First-principles data

UAc2Ba3As6 (C2/m)
functional: r²SCAN+rVV10
effective mass of holes at 11° to the a-axis: 1.1 mₑ
hole effective mass along the b axis: 2.1 mₑ
m_h at 11° to the (001) plane normal: 2.1 mₑ